First-principles data

gaseous SbPhCl2 by PBE0-D3(BJ) -> dipole moment 3.42 D, HOMO energy -7.67 eV, calculated HOMO-LUMO gap 5.75 eV, zero-point energy 243.9 kJ/mol, standard entropy at 298 K 420 J/(mol K), harmonic wavenumber of the strongest infrared band 350 cm-1
amorphous In-Ga-Zn oxide (In:Ga:Zn = 3:1:2), O atom (bonded to 3 In and 1 Zn; to 2 In and 1 Zn without the defect; 2.96 Å from the defect) at interstitial H (charge -1; as H on metal; nearest metals In at 1.7 Å, In at 3.1 Å, In at 3.3 Å, Ga at 3.6 Å and Zn at 3.7 Å) by DFT (r2SCAN) (remark: not checked against measurements; a learned potential made the glass; usually not the lowest form at this charge; without the cell's charged background, about 0.2 eV higher per unit of positive charge; with the core hole its sign may differ) -> initial-state O 1s binding-energy shift (relative to its element's mean in the defect-free film) -0.29 eV, initial-state O 1s binding-energy shift (relative to the same atom without the defect) -0.28 eV